DFT results

Q: What does r2SCAN give for Sc3Ag3Sb4 (I-43d)?
A: The n(Sb 5p) per atom summed over filled states is 3.9 and the occupied Sb 5p band centre relative to the VBM is -2.70 eV.

Q: What does r2SCAN give for Y5Rh2Cu (I4/mcm)?
A: The n(Y 4d) per atom summed over filled states is 2.0, the yttrium 4d band centre (filled states only, Fermi level at zero) is -1.86 eV, the n(Rh 4d) per atom summed over filled states is 8.4, the rhodium 4d band centre (filled states only, Fermi level at zero) is -2.65 eV, the n(Cu 3d) per atom summed over filled states is 9.7 and the copper 3d band centre (filled states only, Fermi level at zero) is -2.86 eV.

Task: estimate the r2SCAN result for Pd4ZnIn3 (P4/mmm).
Answer: n(In 5p) per atom summed over filled states 2.1 and indium 5p band centre (filled states only, Fermi level at zero) -3.96 eV

Q: What does r2SCAN give for LaMnIn4 (Pmma)?
A: The n(La 5d) per atom summed over filled states is 2.2, the lanthanum 5d band centre (filled states only, Fermi level at zero) is -2.09 eV, the n(La 4f) per atom summed over filled states is 0.2, the lanthanum 4f band centre (filled states only, Fermi level at zero) is -1.20 eV, the n(Mn 3d) per atom summed over filled states is 5.7 and the manganese 3d band centre (filled states only, Fermi level at zero) is -2.88 eV.

Q: What does r2SCAN+U give for Ba3Fe10SnO20 (C2/m)?
A: The n(Sn 5p) per atom summed over filled states is 0.9, the occupied Sn 5p band centre relative to the VBM is -4.00 eV, the n(O 2p) per atom summed over filled states is 5.2 and the occupied O 2p band centre relative to the VBM is -2.44 eV.

Task: estimate the r2SCAN result for MgNi2In2 (Pmmn).
Answer: n(Ni 3d) per atom summed over filled states 9.0, nickel 3d band centre (filled states only, Fermi level at zero) -1.64 eV, n(In 5s) per atom summed over filled states 1.3, indium 5s band centre (filled states only, Fermi level at zero) -5.92 eV, n(In 5p) per atom summed over filled states 2.5 and indium 5p band centre (filled states only, Fermi level at zero) -3.09 eV

Q: What does r2SCAN give for MgNi5P (P4/mmm)?
A: The n(Ni 3d) per atom summed over filled states is 8.9, the nickel 3d band centre (filled states only, Fermi level at zero) is -1.74 eV, the n(P 3p) per atom summed over filled states is 3.8 and the phosphorus 3p band centre (filled states only, Fermi level at zero) is -5.53 eV.

Task: estimate the r2SCAN result for LaYPdAu (F-43m).
Answer: n(La 5d) per atom summed over filled states 2.4, lanthanum 5d band centre (filled states only, Fermi level at zero) -2.41 eV, n(La 4f) per atom summed over filled states 0.2, lanthanum 4f band centre (filled states only, Fermi level at zero) -2.36 eV, n(Y 4d) per atom summed over filled states 1.8 and yttrium 4d band centre (filled states only, Fermi level at zero) -2.40 eV

Task: estimate the r2SCAN+rVV10 result for C14H15IO4S (P-1).
Answer: n(C 2p) per atom summed over filled states 2.8, occupied C 2p band centre relative to the VBM -5.06 eV, n(H 1s) per atom summed over filled states 0.7, occupied H 1s band centre relative to the VBM -5.32 eV, n(O 2p) per atom summed over filled states 4.5 and occupied O 2p band centre relative to the VBM -4.16 eV

Q: What does r2SCAN give for NaEuP4O12 (P2_1/c)?
A: The n(Eu 5d) per atom summed over filled states is 1.1, the occupied Eu 5d band centre relative to the VBM is -3.48 eV, the n(Eu 4f) per atom summed over filled states is 6.1, the occupied Eu 4f band centre relative to the VBM is -0.67 eV, the n(P 3p) per atom summed over filled states is 1.1 and the occupied P 3p band centre relative to the VBM is -5.57 eV.

Task: estimate the r2SCAN result for V2CrAl (P4/mmm).
Answer: n(V 3d) per atom summed over filled states 3.9, vanadium 3d band centre (filled states only, Fermi level at zero) -1.81 eV, n(Cr 3d) per atom summed over filled states 5.2, chromium 3d band centre (filled states only, Fermi level at zero) -1.91 eV, n(Al 3p) per atom summed over filled states 2.5 and aluminum 3p band centre (filled states only, Fermi level at zero) -3.12 eV

Task: estimate the r2SCAN result for Hf4Ir3Pd (Pm).
Answer: n(Hf 5d) per atom summed over filled states 2.9, hafnium 5d band centre (filled states only, Fermi level at zero) -2.98 eV, n(Ir 5d) per atom summed over filled states 8.0, iridium 5d band centre (filled states only, Fermi level at zero) -3.22 eV, n(Pd 4d) per atom summed over filled states 9.2 and palladium 4d band centre (filled states only, Fermi level at zero) -4.07 eV

Task: estimate the r2SCAN+rVV10 result for Cs4K2SbAs (P-6m2).
Answer: n(Sb 5p) per atom summed over filled states 4.8, occupied Sb 5p band centre relative to the VBM -0.44 eV, n(As 4s) per atom summed over filled states 1.8, occupied As 4s band centre relative to the VBM -8.34 eV, n(As 4p) per atom summed over filled states 4.7 and occupied As 4p band centre relative to the VBM -0.32 eV

Task: estimate the r2SCAN result for Yb2Tl (Pnma).
Answer: n(Tl 6p) per atom summed over filled states 2.3 and thallium 6p band centre (filled states only, Fermi level at zero) -1.47 eV

Task: estimate the r2SCAN+rVV10 result for C13H17NO3S3 (P-1).
Answer: n(C 2p) per atom summed over filled states 2.9, occupied C 2p band centre relative to the VBM -5.63 eV, n(H 1s) per atom summed over filled states 0.7, occupied H 1s band centre relative to the VBM -6.24 eV, n(O 2p) per atom summed over filled states 4.8 and occupied O 2p band centre relative to the VBM -4.66 eV

Task: estimate the r2SCAN result for Co2NbIn (P4/mmm).
Answer: n(Co 3d) per atom summed over filled states 7.8, cobalt 3d band centre (filled states only, Fermi level at zero) -2.66 eV, n(Nb 4d) per atom summed over filled states 4.3, niobium 4d band centre (filled states only, Fermi level at zero) -3.09 eV, n(In 5s) per atom summed over filled states 1.1 and indium 5s band centre (filled states only, Fermi level at zero) -6.79 eV